Computed values

[DFT (PBEsol)] β-Si3N4(0001) functionalized with NH2 at 6.0/nm² and NH at 6.0/nm², band of the symmetric N-H stretch of NH2 bonded to Si (one mode per cell) at the reacting site before the step N-HfCl3* + NH3 → N-HfCl2(NH2)* + HCl (earlier: HfCl4 binds at N-H and loses Cl as HCl), 1.5 nm² cell: mean length of the stretching bonds = 1.019 Å
[r2SCAN+rVV10] α-cristobalite SiO2(101) with 4.9 single silanols per nm², band of the Hf-O stretch of OH bonded to Hf (one mode per cell) at the reacting site after the step O-HfCl3* + H2O → O-HfCl2(OH)* + HCl (earlier: HfCl4 binds at O-H and loses Cl as HCl), 1.6 nm² cell (remark: the product may have lower forms): mean length of the stretching bonds = 1.992 Å, Cartesian force constant between the bond's two atoms (along the bond) = 16.7 eV/Å²
[rev-vdW-DF2] hydroxylated (001) face of monoclinic-phase HfO2 with bridge-bonded OH at an areal density of 7.6 nm⁻², band of the O-H stretch of OH bonded to two Hf (one mode per cell) at the reacting site after the step O-H* + HfCl4 → O-HfCl3* + HCl, 1.1 nm² cell (remark: the product may have lower forms): mean length of the stretching bonds = 0.971 Å
[DFT (PBEsol)] H-terminated Si(100)-(2×1) (one H per dimer atom), band of the C-H stretch of CH2 bonded to C and N (the higher in wavenumber of 2 such; one mode per cell) at the reacting site after the step Si-H* + Hf(NEtMe)4 → Si-NEtMe* + HfH(NEtMe)3, 1.2 nm² cell (remark: the product may have lower forms): mean length of the stretching bonds = 1.110 Å